Calculated properties

An O atom (bonded to 2 In and 1 Ga; 2.72 Å from the defect) at an O vacancy with one H 3.1 Å away (charge -1; as H on metal; the missing O was bonded to 2 Ga and 1 Zn; the metals nearest to the vacant site are In at 1.8 Å, Zn at 2.1 Å, Ga at 2.7 Å, In at 3.0 Å and Ga at 3.1 Å) in amorphous In-Ga-Zn oxide (In:Ga:Zn = 1:1:2) was studied in LAK on r2SCAN geometries (remark: such values missed their lab check; a learned potential made the glass; it may ionize in a larger cell; metals trap two of the electrons, and in HSE06 such forms are almost never as stable as charge +1), where its ¹⁷O C_Q equals 4.24 MHz.
An O atom (of a hydroxyl; neighbours Ga at 1.90 Å (which has 5 O), In at 2.19 Å (5 O); H at 0.981 Å; 0.98 Å from the defect) at interstitial H (charge -1; as a hydroxyl; nearest metals Ga at 2.3 Å, Ga at 2.4 Å, In at 2.6 Å, In at 2.8 Å and Ga at 3.0 Å) in a-In-Ga-O (cation ratio In:Ga = 2:1) was studied in LAK on r2SCAN geometries (remark: such values missed their lab check; a learned potential made the glass; it may ionize in a larger cell; metals trap two of the electrons, and in HSE06 such forms are almost never as stable as charge +1; includes a lasting rearrangement of the glass), where its ¹⁷O C_Q equals -5.75 MHz and its η_Q equals 0.67.
Within HSE06 on r2SCAN geometries, an O atom (bonded to 2 Ga and 1 Zn; 3.55 Å from the defect) at interstitial H (charge -1; as a hydroxyl; nearest metals Zn at 2.4 Å, Ga at 2.4 Å, Ga at 2.4 Å, Ga at 2.5 Å and Ga at 2.7 Å) in amorphous oxide with a metal composition of In:Ga:Zn = 1:4:1 (remark: such values missed their lab check; a learned potential made the glass; metals trap two of the electrons, and in HSE06 such forms are almost never as stable as charge +1; includes a lasting rearrangement of the glass) is found to have a ¹⁷O C_Q of 4.18 MHz.
An O atom (bonded to 4 In; 3.23 Å from the defect) at an O vacancy (charge +2; the missing O was bonded to 3 In and 1 Ga; nearest metals Ga at 2.0 Å, In at 2.3 Å, In at 2.4 Å, In at 2.9 Å and In at 3.5 Å) in amorphous In-Ga-Zn oxide (In:Ga:Zn = 10:1:1) was studied in LAK on r2SCAN geometries (remark: such values missed their lab check; a learned potential made the glass; includes a lasting rearrangement of the glass), where its ¹⁷O C_Q equals 2.30 MHz.
An O atom (bonded to 3 In and 1 Zn at 2.02 to 2.43 Å) in amorphous In-Zn oxide (In:Zn = 2:1) (defect-free, quenched sample 4) was studied in r2SCAN (remark: such values missed their lab check; a learned potential made the glass), where its ¹⁷O C_Q equals 1.86 MHz and its η_Q equals 0.85.
An O atom (bonded to 1 In, 1 Ga and 2 Zn at 1.87 to 2.34 Å) in amorphous oxide with a metal composition of In:Ga:Zn = 2:1:3 (pristine, quenched model 7) was studied in r2SCAN (remark: such values missed their lab check; a learned potential made the glass), where its ¹⁷O C_Q equals -1.40 MHz and its η_Q equals 0.52.
An O atom (bonded to 3 Zn; 3.62 Å from the defect) at interstitial H (charge +1; as a hydroxyl; nearest metals Zn at 2.4 Å, Ga at 2.4 Å, Ga at 2.5 Å, Zn at 2.6 Å and Ga at 2.7 Å) in a-Ga-Zn-O (cation ratio Ga:Zn = 2:1) was studied in r2SCAN (remark: such values missed their lab check; a learned potential made the glass), where its ¹⁷O C_Q equals 5.05 MHz and its η_Q equals 0.48.
Within r2SCAN, an O atom (bonded to 1 Ga and 3 Zn; 3.47 Å from the defect) at an O vacancy holding two H (charge +2; as one H on metal and a hydroxyl; the missing O was bonded to 2 In and 1 Zn; nearest metals In at 1.8 Å, Zn at 2.5 Å, Zn at 2.7 Å, In at 2.8 Å and Zn at 3.2 Å) in amorphous oxide with a metal composition of In:Ga:Zn = 2:1:2 (remark: such values missed their lab check; a learned potential made the glass; the structure isn't a minimum in HSE06; includes a lasting rearrangement of the glass) is found to have a ¹⁷O C_Q of 2.49 MHz and a η_Q of 0.47.
An O atom (neighbours Ga at 1.86 Å (which has 4 O), In at 2.13 Å (4 O), In at 2.19 Å (5 O); 1.49 Å from the defect) at an O vacancy (charge +2; the missing O was bonded to 2 In and 1 Ga; nearest metals Ga at 1.8 Å, In at 2.4 Å, In at 2.6 Å, Zn at 3.2 Å and In at 3.5 Å) in amorphous In-Ga-Zn oxide (In:Ga:Zn = 5:1:6) was studied in LAK on r2SCAN geometries (remark: such values missed their lab check; a learned potential made the glass), where its ¹⁷O C_Q equals 5.49 MHz and its η_Q equals 0.34.
An O atom (bonded to 2 Ga and 1 Zn at 1.86 to 1.93 Å) in a-Ga-Zn-O (cation ratio Ga:Zn = 1:1) (pristine, quenched model 7) was studied in HSE06 on r2SCAN geometries (remark: such values missed their lab check; a learned potential made the glass), where its ¹⁷O C_Q equals 5.07 MHz.
Within HSE06 on r2SCAN geometries, an O atom (bonded to 2 In and 1 Ga at 1.86 to 2.18 Å) in amorphous In-Ga oxide (In:Ga = 1:1) (defect-free, quenched sample 8) (remark: such values missed their lab check; a learned potential made the glass) is found to have a ¹⁷O C_Q of 5.68 MHz.
An O atom (bonded to 3 Ga; 2.65 Å from the defect) at an O vacancy holding two H (charge 0; as two H on metals; the missing O was bonded to 3 Ga; nearest metals Ga at 1.6 Å, Ga at 2.0 Å, Ga at 2.1 Å, Ga at 3.0 Å and Ga at 3.6 Å) in amorphous-phase Ga2O3 was studied in r2SCAN (remark: such values missed their lab check; a learned potential made the glass), where its ¹⁷O C_Q equals 6.00 MHz and its η_Q equals 0.53.
Within HSE06 on r2SCAN geometries, an O atom (bonded to 3 Ga; 2.92 Å from the defect) at interstitial H (charge +1; as a hydroxyl; nearest metals Ga at 2.3 Å, Ga at 2.5 Å, Ga at 2.5 Å, Ga at 2.9 Å and Zn at 3.0 Å) in amorphous oxide with a metal composition of In:Ga:Zn = 2:3:1 (remark: such values missed their lab check; a learned potential made the glass; includes a lasting rearrangement of the glass) is found to have a ¹⁷O C_Q of 6.12 MHz.
Within r2SCAN, an O atom (bonded to 1 In and 2 Ga; 2.65 Å from the defect) at an O vacancy (charge 0; the missing O was bonded to 1 In, 1 Ga and 2 Zn; nearest metals In at 1.7 Å, Zn at 1.9 Å, Zn at 2.2 Å, Ga at 2.6 Å and In at 3.6 Å) in amorphous oxide with a metal composition of In:Ga:Zn = 3:2:1 (remark: such values missed their lab check; a learned potential made the glass; includes a lasting rearrangement of the glass; the sign means little, as η is near 1) is found to have a ¹⁷O C_Q of -4.78 MHz and a η_Q of 0.98.
Within LAK on r2SCAN geometries, an O atom (bonded to 4 Zn; to 5 Zn without the defect; 3.57 Å from the defect) at an O vacancy holding two H (charge 0; as two H on metals; the missing O was bonded to 1 Ga and 3 Zn; nearest metals Ga at 1.6 Å, Zn at 2.1 Å, Zn at 2.2 Å, Zn at 3.0 Å and Zn at 3.5 Å) in a-Ga-Zn-O (cation ratio Ga:Zn = 1:5) (remark: such values missed their lab check; a learned potential made the glass; includes a lasting rearrangement of the glass) is found to have a ¹⁷O C_Q of -2.89 MHz.
Within r2SCAN, an O atom (bonded to 2 In, 1 Ga and 1 Zn at 1.90 to 2.33 Å) in amorphous In-Ga-Zn oxide (In:Ga:Zn = 3:1:1) (defect-free, quenched sample 8) (remark: such values missed their lab check; a learned potential made the glass) is found to have a ¹⁷O C_Q of 2.93 MHz and a η_Q of 0.73.